crystal & space group & functional & mixing energy relative to Ag$_{2}$GeS$_{2}$Te and Cu$_{2}$GeS$_{2}$Te in the Imm2 structure [meV/atom] \\
\hline
CuAg3Ge2S4Te2 & P1 & SG4 & 0.197 \\